Computed values

## ceria (cerium dioxide), Ni substitutional on Ce
HSE06 results
remark: this charge state isn't settled
nearest-neighbour Ni–O distance, charge state +6: 1.80 angstrom
off-centre displacement of the Ni atom at charge +6: 1.20 angstrom
nearest-neighbour Ni–O distance, charge state +5: 1.86 angstrom
off-centre displacement of the Ni atom at charge +5: 1.05 angstrom
nearest-neighbour Ni–O distance, charge state +3: 1.84 angstrom
off-centre displacement of the Ni atom at charge +3: 1.11 angstrom

## Dy2O3 [Ia-3], Ni on Dy's site, on the 8a site with 6 O neighbours at a mean 2.28 Å
HSE06 results
nearest-neighbour Ni–O distance, charge state -2: 1.99 angstrom
off-centre displacement of the Ni atom at charge -2: 0.98 angstrom

## zircon-type hafnium silicate, Ni substitutional on Hf
r2SCAN results
remark: this charge state isn't settled
nearest-neighbour Ni–O distance, charge state 0: 1.93 angstrom
off-centre displacement of the Ni atom at charge 0: 0.49 angstrom

## Aurivillius-phase strontium bismuth tantalate [Cmc2$_1$], Ni substitutional on Sr
r2SCAN results
remark: this charge state isn't settled
nearest-neighbour Ni–O distance, charge state -1: 1.93 angstrom
off-centre displacement of the Ni atom at charge -1: 1.37 angstrom

## rutile (titanium dioxide), Ni substitutional on Ti
HSE06 results
remark: this charge state isn't settled
nearest-neighbour Ni–O distance, charge state +2: 1.82 angstrom
off-centre displacement of the Ni atom at charge +2: 0.18 angstrom